At the r2SCAN meta-GGA level, Co5PbGe in P4/mmm (remark: doubtful: the cell isn't fully relaxed) shows a cell volume per atom of 14 Å^3/atom.